DFT results

Q: What does DD-PBE0 on HSE06 geometries give for the Hf(La)-H(i) associate in hexagonal La2O3 in P-3m1 (charge -1, spin 1/2, about Cs symmetry, nucleus: La with 7 O at 2.33 to 2.76 Å, 4.07 Å from the atom with the most spin, mean of 2 alike) (remark: hardly checked against measurements for such a metal; a lower, rearranged state exists; the cell is far too small for this state; the orbital term is left out, and may be large; the isotropic part lacks core polarization)?
A: The isotropic ¹³⁹La hyperfine coupling a is 12.0 MHz and the axial ¹³⁹La hyperfine coupling b (A∥ = a + 2b) is 0.26 MHz.